DFT results

According to BEEF-vdW, Mo$_4$GaS$_8$ (F-43m) has a spin moment per Mo atom of 0.17 Bohr magnetons.
According to AM05, Mo2S3 (P21/m) has a spin moment per Mo atom of 0.00 Bohr magnetons.
At the r2SCAN+rVV10 level, monoclinic MoO$_2$ shows a spin moment per Mo atom of 0.00 Bohr magnetons.